First-principles data

With r²SCAN+rVV10, we obtain for Bi_5/1T-SnS₂ (monolayer) (unreacted with the surface) (remark: this method missed its lab check) an energy change on going from the flat-lying to the heaped or upright form of -1.58 eV. With r²SCAN+rVV10, we obtain for a 6-atom Al cluster on bare TaC(100) (unreacted with the surface) (remark: this method missed its lab check) an energy change on going from the flat-lying to the heaped or upright form of 0.08 eV. With r²SCAN+rVV10, we obtain for cluster of 6 Mn atoms on Rh(111) (unreacted with the surface) (remark: this method missed its lab check; the program warned about an electronic state; the slab's magnetism may be an artefact) an energy change on going from the flat-lying to the heaped or upright form of 1.58 eV. With PBEsol, we obtain for Fe5 cluster adsorbed on monolayer MoSe₂ (unreacted with the surface) (remark: the same calculation in r2SCAN+rVV10 missed its lab check; the flat form isn't level) an energy change on going from the flat-lying to the heaped or upright form of 0.04 eV. With RPBE, we obtain for a 6-atom Mn cluster on bare β-Mo₂N(001) (unreacted with the surface) (remark: the same calculation in r2SCAN+rVV10 missed its lab check; rests on an intact structure that is metastable against reacting with the surface) an energy change on going from the flat-lying to the heaped or upright form of 0.30 eV. Calculations on Mn2 cluster on freestanding monolayer MoS₂ with one in 16 top S atoms missing (unreacted with the surface) with HSE06+D3(BJ)//r²SCAN+rVV10 (remark: the same calculation in r2SCAN+rVV10 missed its lab check; only one of the forms has an atom in the vacancy; the heaped form may be barely stable, or a saddle; its magnetic state differs between methods; the flat form isn't level) yield an energy change on going from the flat-lying to the heaped or upright form of 2.49 eV. Calculations on a cluster of 3 rhodium atoms on hydroxylated monoclinic HfO₂(-111) with 2.3 terminal OH per nm² and 2.3 bridging OH per nm² (unreacted with the surface) with rev-vdW-DF2 (remark: the same calculation in r2SCAN+rVV10 missed its lab check; rests on an intact structure that is metastable against reacting with the surface) yield an energy change on going from the flat-lying to the heaped or upright form of -0.01 eV. With RPBE, we obtain for cluster of 6 Nb atoms on Ta(110) (unreacted with the surface) (remark: the same calculation in r2SCAN+rVV10 missed its lab check) an energy change on going from the flat-lying to the heaped or upright form of 0.56 eV. Calculations on Pt4 cluster adsorbed on monolayer MoTe₂ (unreacted with the surface) with PBEsol (remark: the same calculation in r2SCAN+rVV10 missed its lab check) yield an energy change on going from the flat-lying to the heaped or upright form of -0.70 eV. Calculations on the Co_6 cluster on α-cristobalite SiO₂(101) (4.9 NH₂/nm²) (unreacted with the surface) with r²SCAN+rVV10 (remark: this method missed its lab check; may include a change of the surface itself; the surface is metastable, as it has a lower form; the flat form isn't level) yield an energy change on going from the flat-lying to the heaped or upright form of -1.73 eV. With PBEsol, we obtain for a 6-atom Fe cluster on bare wurtzite ZnO(10-10) (unreacted with the surface) (remark: the same calculation in r2SCAN+rVV10 missed its lab check; a larger cell may hold a lower, longer shape; rests on an intact structure that is metastable against reacting with the surface; the flat form isn't level) an energy change on going from the flat-lying to the heaped or upright form of 0.08 eV. With r²SCAN+rVV10, we obtain for a 6-atom Au cluster on bare InP(110) (unreacted with the surface) (remark: this method missed its lab check; rests on an intact structure that is metastable against reacting with the surface; the flat form isn't level) an energy change on going from the flat-lying to the heaped or upright form of 0.27 eV. With PBEsol, we obtain for Nb4 cluster adsorbed on monolayer WS₂ (unreacted with the surface) (remark: the same calculation in r2SCAN+rVV10 missed its lab check) an energy change on going from the flat-lying to the heaped or upright form of -0.89 eV. With rev-vdW-DF2, we obtain for Re_n (n = 2) on bare rutile-phase TiO₂(110) (unreacted with the surface) (remark: the same calculation in r2SCAN+rVV10 missed its lab check; the heaped form may be barely stable, or a saddle; depends on the slab's thickness) an energy change on going from the flat-lying to the heaped or upright form of 1.65 eV. With r²SCAN+rVV10, we obtain for a 6-atom Sb cluster on Al(111) (unreacted with the surface) (remark: this method missed its lab check) an energy change on going from the flat-lying to the heaped or upright form of 0.50 eV. Calculations on a 4-atom Sn cluster on bare ZrN(100) (unreacted with the surface) with PBEsol (remark: the same calculation in r2SCAN+rVV10 missed its lab check) yield an energy change on going from the flat-lying to the heaped or upright form of 0.39 eV. Calculations on Pd_6 on clean Si(100)-p(2×2) with buckled dimers (unreacted with the surface) with HSE06+D3(BJ)//r²SCAN+rVV10 (remark: the same calculation in r2SCAN+rVV10 missed its lab check; an atom lies within the surface; a larger cell may hold a lower, longer shape; rests on an intact structure that is metastable against reacting with the surface; the flat form isn't level) yield an energy change on going from the flat-lying to the heaped or upright form of 0.31 eV. With r²SCAN+rVV10, we obtain for cluster of 5 Re atoms on Cu(111) (unreacted with the surface) (remark: this method missed its lab check) an energy change on going from the flat-lying to the heaped or upright form of -0.58 eV. Calculations on Sn_4 on bare CoSi₂(111) terminated by a Si-Co-Si trilayer (unreacted with the surface) with RPBE (remark: the same calculation in r2SCAN+rVV10 missed its lab check) yield an energy change on going from the flat-lying to the heaped or upright form of 0.64 eV. Calculations on In_6/1T-PtSe₂ (monolayer) (unreacted with the surface) with r²SCAN+rVV10 (remark: this method missed its lab check) yield an energy change on going from the flat-lying to the heaped or upright form of 0.44 eV. Calculations on Mg_2/1T-HfS₂ (monolayer) (unreacted with the surface) with rev-vdW-DF2 (remark: the same calculation in r2SCAN+rVV10 missed its lab check) yield an energy change on going from the flat-lying to the heaped or upright form of 0.34 eV. With r²SCAN+rVV10, we obtain for Cu2 cluster adsorbed on the clean (001) surface of monoclinic WO₃ (unreacted with the surface) (remark: this method missed its lab check; the two forms lie at unlike depths, so it's no preference of shape) an energy change on going from the flat-lying to the heaped or upright form of 2.20 eV. Calculations on a 6-atom Pd cluster on Ag(111) (unreacted with the surface) with RPBE (remark: the same calculation in r2SCAN+rVV10 missed its lab check; rests on an intact structure that is metastable against reacting with the surface) yield an energy change on going from the flat-lying to the heaped or upright form of 0.57 eV. With PBEsol, we obtain for a supported Pt_6 cluster on bare RuO₂(110) (unreacted with the surface) (remark: the same calculation in r2SCAN+rVV10 missed its lab check; the slab's magnetism may be an artefact) an energy change on going from the flat-lying to the heaped or upright form of 0.08 eV.